DFT results

orthorhombic Ag6AlSn in #25, neutral Ag vacancy (site 3 of 4), 32-atom host supercell, chemical potentials taken from the elemental phases | DFT-PBE (remark: doubtful) | ΔE_f 0.58 eV
orthorhombic YCrO3 in #62, (0 0 1)-oriented surface, slab thickness = 5.2 Å | DFT-PBEsol (remark: not the ground state) | E_surf 1.60 J/m^2
Ta in Im-3m | DFT-PBE | average DOS within approximately ±0.4 eV of the Fermi level 1.247 states/eV per atom
rhombohedral MgZnSe2 in #160, (11-20)-oriented surface, slab thickness = 8.1 Å | DFT (LDA) | mean nearest-neighbour (NN) spacing 2.403 Å | geometric slab thickness excluding atomic radii 6.646 Å | shortest interatomic distance 2.342 Å
tetragonal CrTaO4 in #109, (1 1 0)-oriented surface, slab thickness = 9.3 Å | DFT-HSE06 | maximum atom-resolved spin moment 2.418 μ_B
Al3Ag, thin (111)-oriented layer, t ≈ 9 Å, outermost Ag atoms replaced with Sn | DFT-PBEsol (remark: doubtful) | average DOS within approximately ±0.2 eV of the Fermi level 0.545 states/eV per atom
rhombohedral VNbC2 in #166, neutral Nb vacancy, 28-atom host supercell, chemical potentials taken from the elemental phases | DFT-PBE | ΔE_f 4.35 eV
monoclinic Ge3Si7C2 in #8 | GFN1-xTB (tight binding) | speed of sound (shear waves, polycrystal) 3.929 km/s | Debye temperature from elastic constants 494.5 K